Calculated properties

| compound | space group | case | method | remark | result |
|---|---|---|---|---|---|
| thallium gallium ditelluride | - | freestanding sheet, +1.5% in-plane uniaxial strain perpendicular to the shortest lattice vector | DFT-PBEsol | - | mean nearest-neighbour distance 2.696 Å; distance between the outermost atomic planes 5.306 Å; shortest Te–neighbor distance in the first coordination shell 2.711 Å; largest Te–ligand distance in the first coordination shell 2.857 Å; resulting in-plane strain in the transverse direction -0.334 % |
| GaAlCO | P3m1 | ε_[0001] = +3.6%, uniaxial | DFT-PBEsol | - | electronic DOS in a window of about ±0.2 eV centered on the Fermi energy 0.092 states/eV per atom; elastic strain energy 3.244 meV per atom; uniaxial stress (tension positive) 2.542 GPa |
| In3P2As | I-4m2 | - | PBE+D3(BJ) | - | polycrystalline shear modulus in the Voigt-Reuss-Hill approximation 29.75 GPa; Young's modulus (Voigt–Reuss–Hill average) 77.04 GPa; elastic tensor component C11 109.5 GPa; elastic tensor component C12 28.41 GPa; elastic tensor component C13 49.79 GPa |
| ordered CrSe0.5Te0.5 | Pmn21 | ε_[100] = +1.6%, uniaxial | DFT (LDA) | - | electronic DOS in a window of about ±0.2 eV centered on the Fermi energy 0.694 states/eV per atom; maximum spin magnetic moment on a single atom 3.668 μ_B |
| CsLaTi2Se6 | P-6m2 | using the CsLaZr2Se6 cell parameters | LAK | - | electronic DOS in a window of about ±0.2 eV centered on the Fermi energy 0.182 states/eV per atom |
| LuScSi2O7 | C2 | -1.6% (010) biaxial strain | DFT-PBE | - | directionally averaged hole effective mass (harmonic mean) 2.939 m₀; elastic strain energy 5.158 meV per atom; mean in-plane stress (negative in compression) -4.216 GPa |
| HfTi3O8 | C2/m | -0.75% uniaxial strain along [001] | PET-OMat-S+D3(BJ) (machine-learned potential) | - | atomic volume 11 Å³/atom |
| K2Zn3P2Br2 | Ima2 | - | PET-OMAD-S (machine-learned potential) | doubtful | atomic volume 26 Å³/atom |
| ordered ZnS0.5Se0.5 | P3m1 | - | DFT-PBEsol | - | min. optical phonon freq. at Γ (imag. as negative) 56.36 cm-1; one-third of the trace of the high-frequency dielectric tensor 6.599; long-wavelength index of refraction (isotropic average) 2.569 |
| L12 PtNi3 | Pm-3m | - | DFT-PBEsol | - | min. optical phonon freq. at Γ (imag. as negative) 159.7 cm-1 |
| ordered W0.5Mo0.5S2 | - | freestanding sheet | DFT (LDA) | - | calculated smallest direct gap 1.860 eV |
| SrZrRu2Si2 | P4mm | - | MACE-MPA-0 (machine-learned potential) | - | min. optical phonon freq. at Γ (imag. as negative) 104.8 cm-1 |